formula; system; functional; remark; result
elementary step SiBrCH3* + * → CH3* + SiBr* on Mo(110); -; harmonic transition-state theory on optB88-vdW//rev-vdW-DF2; "the same calculation in rev-vdW-DF2 missed its lab check on barriers; a reactant or product has no intact minimum"; log10 of the backward rate constant in s⁻¹ (300 °C, per site at unit coverages) 3.0
reaction Ru(CH2CHCH2)2(cod)* → Ru(CH2CHCH2)2* + cod* on Ru(0001); cod: 1,5-cyclooctadiene; harmonic transition-state theory on RPBE//rev-vdW-DF2; "it probably has a faster way to split; only an estimate, as no saddle converged"; "log10 of the backward rate constant in s⁻¹ (300 °C, per site at unit coverages) -11.5; log10 of the reaction probability per collision from the gas (300 °C) -21.1"